First-principles data

rVV10 gives GeClBr (Pmn21, orthorhombic) a lowest optical phonon frequency at Γ (imaginary shown as negative) of 36.77 1/cm.

r2SCAN meta-GGA gives La2AsTe (R-3m, rhombohedral) a lowest optical phonon frequency at Γ (imaginary shown as negative) of 97.48 1/cm, an ab-plane electron-phonon resistivity at 300 K of 26.32 μΩ cm, a ρc (phonon-limited, 300 K) of 36.34 μΩ cm, an electron-phonon coupling strength λ of 0.270 and a 300 K electron mean free path of 8.235 nm.

DFT (PBEsol) gives YNi3Al2 (Cmmm, orthorhombic) a lowest optical phonon frequency at Γ (imaginary shown as negative) of 93.60 1/cm, an electron-phonon coupling strength λ of 0.395 and a 300 K electron mean free path of 6.148 nm.

DFT (PBEsol) predicts that MgAu2ZnGa (P3m1, trigonal) has a lowest optical phonon frequency at Γ (imaginary shown as negative) of 61.00 1/cm.

SevenNet-l3i5 (machine-learned potential) gives MnFe7 (Fm-3m) a lowest optical phonon frequency at Γ (imaginary shown as negative) of -118.5 1/cm.

DFT (PBEsol) gives Sr2MnTeO6 (I4/m) (remark: not the ground state) a lowest optical phonon frequency at Γ (imaginary shown as negative) of -44.40 1/cm.

r2SCAN meta-GGA gives MgLa2TiO6 (C2/m, monoclinic) a lowest optical phonon frequency at Γ (imaginary shown as negative) of 83.74 1/cm, a relative permittivity εr (electronic contribution, averaged over directions) of 4.851 and a long-wavelength refractive index n∞ averaged over polarisation directions of 2.202.

HSE06+D3 predicts that HP1-SiS2 (P21/c) has a lowest optical phonon frequency at Γ (imaginary shown as negative) of 76.30 1/cm.